Calculations on Ti3CrCo2 (space group Cmmm) with r2SCAN yield an incompressibility of 133 GPa.